First-principles data

Q: What does PBEsol give for 2H-GeSi?
A: The relative energy E_rel (reference: Pmna structure) is 14.61 meV atom⁻¹.